First-principles data

With rev-vdW-DF2, we obtain for α-PbO (P4/nmm) a formation energy of -1.2 eV/atom. Experiment gives it a formation enthalpy of -219.2 kJ/mol (red form).